Hg4Mg3Se2Te5 in R3m, under 2 GPa by PET-MAD-S 1.6 (machine-learned potential) → volume 31 Å^3/atom
RuRbS2 in C2/c, under 6 GPa by PET-OMat-S (machine-learned potential) → volume 23 Å^3/atom